| Compound | Space group | Case | Functional | Atomic volume [A^3/atom] |
|---|---|---|---|---|
| CaLaIn4 | Imm2, #44 | ε_[100] = -3%, uniaxial | hybrid DFT (HSE06) | 28 |